First-principles data

Ba3Si6O9N4 (P3, no. 143), absolute temperature 600 K | r²SCAN | frequency below which heat is carried in 100 nm grains (50%) 61 cm-1 | frequency below which heat is carried in 100 nm grains (90%) 591 cm-1
Zn12Y (I4/mmm, no. 139) | r²SCAN | highest mode slope 5.4 cm-1/GPa | highest mode Gruneisen parameter 1.93 | least Gruneisen parameter of modes from 50 cm-1 1.6 | bulk modulus 94 GPa
ZnPt5P (P4/mmm, no. 123) | PBEsol + spin-orbit coupling | highest phonon energy 44 meV
TeSe2 (C2) | r2SCAN + spin-orbit coupling (remark: The undoped crystal's own electrons and holes change the coefficient by 10 μV/K or more up to 10¹⁹ per cm³ at 900 K, and the second set's often at heavier doping and lower temperature too. Those values hang on the gap, and on giving electrons and holes the same relaxation time. r2SCAN usually makes a gap too narrow. HSE06 gives these bands a gap of 1.05 eV) | undoped Seebeck coefficient (best conducting, 600 K) -56 μV/K | undoped Seebeck coefficient (best conducting, 900 K) 57 μV/K | undoped Seebeck coefficient (second, 600 K) -104 μV/K | undoped Seebeck coefficient (second, 900 K) -19 μV/K | undoped Seebeck coefficient (third, 600 K) -104 μV/K | undoped Seebeck coefficient (third, 900 K) -1 μV/K
FeCa2N2 (C2/m, no. 12) | r²SCAN | highest phonon frequency 681 cm-1 | highest longitudinal phonon frequency at gamma 681 cm-1 | mean phonon frequency 307 cm-1 | Debye temperature of the mean phonon frequency 589 K | widest phonon gap 75 cm-1 | zero point energy 57.1 meV/atom
Nb4SnBa6O18 (R-3m, no. 166) | r²SCAN (remark: without LO-TO splitting) | highest zone-center phonon frequency 849 cm-1
Ca2CuZn2As3 (P63/mmc) | r²SCAN | electronic permittivity 11.4 | ionic permittivity 7.66 | refractive index 3.38 | birefringence 0.253 | reflectance below the gap 0.296 | electronic polarisability 30.3 Å³ per formula unit
MgCa2Sb2 (Cmc21, no. 36) | r2SCAN+rVV10 and r2SCAN | elastic constant (C11) 96.2 GPa | elastic constant (C12) 32.3 GPa | elastic constant (C13) 27.3 GPa | elastic constant (C22) 71.6 GPa | elastic constant (C23) 23.3 GPa | elastic constant (C33) 32.2 GPa